| formula | space group | functional | result |
|---|---|---|---|
| YSn2 | Cmcm | PBEsol + spin-orbit coupling | electron phonon coupling lambda 0.41; three lowest branches share of lambda 23 %; superconducting temperature 0.28 K; superconducting temperature anisotropic 0.31 K; superconducting temperature by McMillan's formula 0.32 K; superconducting temperature by Allen and Dynes formula 0.33 K |
| V4AuGaC2 | P-6m2 | r²SCAN | electron phonon coupling lambda 0.26; three lowest branches share of lambda 14 %; superconducting temperature 0.00 K; superconducting temperature anisotropic 0.00 K; Sommerfeld coefficient with phonon enhancement 11 mJ/(K² mol of formula units); states of both spins at Fermi level 0.45 per eV per atom |
| dihafnium sulfide | P63/mmc | PBEsol + spin-orbit coupling | electron phonon coupling lambda 0.32; three lowest branches share of lambda 33 %; superconducting temperature 0.00 K; superconducting temperature anisotropic 0.00 K; Sommerfeld coefficient with phonon enhancement 4.5 mJ/(K² mol of formula units); states of both spins at Fermi level 0.48 per eV per atom |
| Ca3Pd2 | R-3 | r²SCAN | electron phonon coupling lambda 0.13; three lowest branches share of lambda 16 %; superconducting temperature 0.00 K; superconducting temperature anisotropic 0.00 K; Sommerfeld coefficient with phonon enhancement 5.0 mJ/(K² mol of formula units); states of both spins at Fermi level 0.37 per eV per atom |